Computed values

## YSc(11-20) surface (P-6m2, No. 187), 5.2 Å film
PET-OMat-S (machine-learned potential) results
surface energy: 1.00 J/m2

## Cs2ScInF6(1 1 0) surface (Fm-3m, No. 225), 10.0 Å film
PET-MAD-S 1.6 (machine-learned potential) results
surface energy: 0.22 J/m2

## MoCrAl (I4mm), (110) surface, 11.0 Å film
DFT (r2SCAN) results
remark: doubtful
work function: 4.90 eV

## ZrTaCN(11-20) surface (R3m, No. 160), 6.4 Å film
MS2 results
work function: 3.47 eV

## Mg6AlB3S12 (Pm, No. 6)
DFT-PBE results
mean electron effective mass: 1.18 m_e

## TiSnSe4 (P2/m, No. 10)
r²SCAN+rVV10 results
remark: doubtful: it includes the strain energy of another functional's geometry
formation energy: -0.80 eV/atom

## InGaNAs (R3m, No. 160)
PBE+D3(BJ) results
remark: doubtful: it includes the strain energy of another functional's geometry
formation energy: 0.20 eV/atom

## ScIn2Ga3Al6P12 (P1, No. 1)
hybrid DFT (HSE06) results
remark: doubtful: it includes the strain energy of another functional's geometry
energy of mixing from InGaAl2P4 and ScGaAl2P4 in the Pm structure: -0.156 meV/atom